DFT results

r2SCAN predicts that CuScSe2 [P3m1] has an electron mass (in the ab plane) of 0.77 m_e and an electron mass (along c) of 1.1 m_e.
r2SCAN gives Ti4GaAlO2 [P-6m2] a unscreened plasma energy of free electrons of 2.83 eV, a least unscreened plasma energy over polarisations of 2.20 eV, a lowest plasmon of 15.43 eV, a sunlight absorbed by an opaque piece of 44 %, a daylight through a 10 nm film of 20 % and a width of hyperbolic range of 0.00 eV.
r2SCAN gives Mn3C [Cmcm, orthorhombic] a reflectance (450 nm) of 53 %, a reflectance (550 nm) of 51 %, a reflectance (633 nm) of 52 % and a reflectance (650 nm) of 51 %.
r2SCAN gives Sr5CaMg [P4/mmm] a states at the Fermi level of 0.73 per eV per atom.